Calculated properties

ZrTa3 in Fm-3m (using the TiTa3 cell parameters) was studied in DFT (PBEsol), where its B0 equals 220 GPa. InAl2 in I4/mmm was studied in DFT (r2SCAN), where its B0 equals 62 GPa. HfAgZn2 in Fm-3m was studied in PBEsol+SOC, where its B0 equals 123 GPa. NbFeIrNi in Pmmm was studied in PET-OMat-S (machine-learned potential), where its B0 equals 199 GPa. Within PET-MAD-S 1.6+D3(BJ) (machine-learned potential), RaSnF6 in R-3 is found to have a B0 of 46 GPa. InLaAu2Zn2 in C2/m was studied in SevenNet-l3i5 (machine-learned potential), where its B0 equals 74 GPa. Within r2SCAN+rVV10, HfReS2Se2 in P-3m1 (remark: doubtful) is found to have a B0 of 9 GPa. SC16 GaAs in Pa-3 was studied in DFT (PBEsol), where its B0 equals 68 GPa. Measurements on GaAs (F-43m) find a bulk modulus of 75.5 GPa (300 K, adiabatic).